At the rev-vdW-DF2 level, a bilayer of α-In2Se3-type Ga2S3 (fourfold side down) on α-In2Se3-type Ga2S3 (fourfold side up) in AcBbA BaAcB stacking (sites lettered from the bottom, anions in capitals) (remark: not checked against measurements) shows a rigid-layer shear mode frequency of 14.4 1/cm and an interlayer breathing mode of rigid layers of 28.7 1/cm.
At the r2SCAN+rVV10 level, a bilayer of α-In2Se3-type Ga2Se3 (fourfold side up) on α-In2Se3-type Ga2Se3 (fourfold side down) in AbBcA BcAaB stacking (stacking written from the bottom layer up, anion sites capitalized) (remark: not checked against measurements; rough, as the fitted sliding curve is poor) shows a rigid-layer shear mode frequency of 13.3 1/cm.
According to optB86b-vdW, a bilayer of α-In2Se3-type In2S3 (fourfold side down) on α-In2Se3-type In2S3 (fourfold side up) in AcBbA BaAcB stacking (stacking written from the bottom layer up, anion sites capitalized) (remark: not checked against measurements; a layer's own planes slip at some shifts, so it may keep its form only by symmetry) has a rigid-layer shear mode frequency of 13.9 1/cm and an interlayer breathing mode of rigid layers of 26.3 1/cm.
At the optB86b-vdW level, an antiparallel bilayer of WSe2 in AbA CbC stacking (stacking written from the bottom layer up, anion sites capitalized) (remark: not checked against measurements) shows a rigid-layer shear mode frequency of 9.9 1/cm and an interlayer breathing mode of rigid layers of 23.0 1/cm.
According to rev-vdW-DF2, an antiparallel bilayer of MoSi2N4 in AbBcBbA BaAcAaB stacking (sites lettered from the bottom, anions in capitals) (remark: not checked against measurements) has a rigid-layer shear mode frequency of 24.0 1/cm and an interlayer breathing mode of rigid layers of 34.2 1/cm.
At the rev-vdW-DF2 level, a bilayer of MoSSe (Se-Mo-S from the bottom) on MoSSe (S-Mo-Se from the bottom) in AbA BaB stacking (stacking written from the bottom layer up, anion sites capitalized) (remark: not checked against measurements) shows a rigid-layer shear mode frequency of 20.6 1/cm and an interlayer breathing mode of rigid layers of 33.8 1/cm.
At the optB86b-vdW level, an antiparallel bilayer of MoSe2 in AbA CbC stacking (sites lettered from the bottom, anions in capitals) (remark: not checked against measurements) shows a rigid-layer shear mode frequency of 12.6 1/cm and an interlayer breathing mode of rigid layers of 26.8 1/cm.